Calculated properties

formula, space group, functional, result
orthorhombic Al5Co6Y7, No. 31, r²SCAN, shear modulus 38 GPa; Young's modulus 97 GPa
monoclinic RuBiS, No. 7, r²SCAN, ρ 9.60 g/cm3; energy above the lowest-energy combination of other phases 76 meV per atom; atomization energy per atom 4.13 eV per atom
tetragonal CuLaOSe, No. 129, r²SCAN, E_form -2.22 eV per atom
monoclinic V11Sc3C12, No. 12, r²SCAN, E_form -0.57 eV per atom
trigonal Ti5HfC4N2, No. 156, r²SCAN, bulk elastic modulus 267 GPa
monoclinic CuY6Cs5Se12, No. 11, r2SCAN+rVV10, net magnetization 0.00 μ_B/atom
monoclinic TiBi2O5, No. 8, HSE, theoretical smallest direct gap 3.90 eV; bandgap calculated with spin–orbit coupling (SOC) 3.64 eV
orthorhombic GaNbSi(010) surface, No. 63, r²SCAN, work function 4.27 eV
hexagonal Zr31Sc8Ba, No. 187, r²SCAN, net magnetization 0.00 μ_B/atom
tetragonal GaPt4Pd4, No. 139, r²SCAN, bulk elastic modulus 218 GPa
Li10Lu10O19, P21/m, r²SCAN, average volume per atom 12.0 Å^3/atom
AgBiS2, Pnma, r²SCAN, theoretical smallest direct gap 1.57 eV